KMgSbCl6 (space group P312, #149), (11-20) surface, 6.7 Å slab / HISS / ionization energy: 8.36 eV
potassium thallium oxide (KTlO2) (space group R-3m, #166), (11-20) surface, 3.4 Å slab / LAK / ionization energy: 4.70 eV
KO3Br (space group R3m, #160), (11-20) surface, 11.9 Å slab / LDA / ionization energy: 6.72 eV
Pb2CdSeTe2 (space group Imm2, #44), (010) surface, 6.2 Å slab / HISS+SOC (remark: doubtful: this k-mesh is coarse for a metal) / ionization energy: 4.86 eV
PbSn4S5 (space group I4), (100) surface, 18.3 Å film / HSE / ionization energy: 4.72 eV
potassium cadmium oxide (K2CdO2) (space group Pbcn, #60), (010) surface, 9.2 Å slab / LDA / ionization energy: 3.44 eV
UO2F2, selenium substitutional on fluorine (Se_F) in a sheet, 1 out of 14 / HSE (remark: doubtful: the result may have an error that comes from the set-up or the analysis) / ionization energy: 8.61 eV
magnesium telluride (MgTe) (space group R-3m, #166), ultrathin sheet, 3 monolayers / rVV10 / ionization energy: 5.64 eV
cesium potassium iodide (Cs2KI3) (space group P-3m1, #164), (11-20) surface, 10.5 Å slab / LDA / ionization energy: 5.11 eV
TlFeBr3 (space group Pnma), (010) surface, 5.7 Å film / r²SCAN / ionization energy: 5.48 eV
WMoSSe3 (space group P21/m), sheet, 2 layers / r2SCAN+D3(BJ)-ATM / ionization energy: 5.07 eV
Tl2ZnSnSe4 (space group I-42m), (100) surface, 12.0 Å film / BEEF-vdW / ionization energy: 5.96 eV
ordered Sn0.5Ge0.5S0.75Se1.25 (space group Pm, #6), ultrathin sheet, 1-layer slab / MVS (remark: doubtful) / ionization energy: 6.78 eV
TlGeF2Br (space group P21/m), sheet, 1 layer / HISS+SOC / ionization energy: 6.64 eV
hafnium tungsten oxide (HfWO4) (space group I4_1md, #109), (110) surface, 9.6 Å slab / mBEEF / ionization energy: 4.52 eV
lutetium zirconium oxide (Lu2Zr2O7) (space group C2/m, #12), (110) surface, 10.9 Å slab / HISS / ionization energy: 8.17 eV